compound  space group  system  method  calculated VBM–CBM gap [eV]
Cd1 Cu1 O7 V2  #5  -  r2SCAN meta-GGA  0.6
AlB7N8  Imm2  -  DFT-LDA  2.7
Lu4 O12 Ti3  #148  external pressure of 16 GPa  GGA-PBEsol  2.7
As3 B3 Ga1 Sb1  #46  Cm configuration, 42% heteroatomic pairs  GGA-PBEsol  0.2